Calculated properties

Formula; Space group; Case; Functional; Remark; Result
Ni3CuGe4; Pm; (011) surface; r²SCAN; on the first side of (011), next to Ni; "barrier to splitting gaseous H2 in r2SCAN 0.24 eV; transition-state energy for splitting H2 in r2SCAN 0.24 eV"
ε1-Cu3Ge; Pmmn; (001)-oriented surface; r²SCAN; on (001), next to Cu; "barrier to splitting gaseous H2 in r2SCAN 0.75 eV; transition-state energy for splitting H2 in r2SCAN 0.75 eV; energy of H2's fragments side by side in r2SCAN 0.33 eV"